ordered LiGaSe1.5S0.5(010) slab (space group Cm, monoclinic), 5.9 Å thick layer | DFT (PBEsol) | electron affinity: 4.27 eV